rhombohedral WTiC$_2$ (No. 166) / PBEsol / DOS near E$_F$ (about ±0.2 eV) 0.302 states/eV per atom / Fermi-surface average of v$_F$ 6.207 10⁵ m/s
tetragonal ordered Ni$_3$Ga$_{0.5}$Al$_{0.5}$ (No. 123) / PBEsol (remark: doubtful: the average over energy may be far from the value at the Fermi level itself, and can even change the other way) / DOS near E$_F$ (about ±0.2 eV) 0.907 states/eV per atom